We ran r²SCAN+rVV10 on antipolar orthorhombic (Pbca) HfO2 co-doped with 6.25 cat.% La and 6.25 cat.% V (zero external stress, random alloy modelled by one Hf28La2V2O64 SQS) and found that its mean Bader charge of La is 2.15 e, its mean Bader charge of Hf is 2.73 e, its mean Bader charge of V is 2.34 e and its mean Bader charge of O is -1.33 e. We ran r²SCAN+rVV10 on cation–anion codoped Pca2₁ ZrO2 (La on 6.25% of cation sites, Cl on 3.12% of anion sites) (zero external stress, random alloy modelled by one Zr30La2O62Cl2 SQS) and found that its mean Bader charge of La is 2.16 e, its mean Bader charge of Zr is 2.68 e, its mean Bader charge of O is -1.34 e and its mean Bader charge of Cl is -0.70 e. When antipolar orthorhombic (Pbca) Hf0.5Zr0.5O2 co-doped with 6.25 cat.% La and 6.25 cat.% Ta (film constrained in plane to the (001) net of the polar phase, biaxially strained by -2%, own lowest-energy orientation, alloy modeled by one Hf14Zr14La2Ta2O64 SQS) is calculated with r²SCAN+rVV10, the mean Bader charge of La is 2.15 e, the mean Bader charge of Hf is 2.73 e, the mean Bader charge of Zr is 2.69 e, the mean Bader charge of Ta is 3.04 e and the mean Bader charge of O is -1.35 e.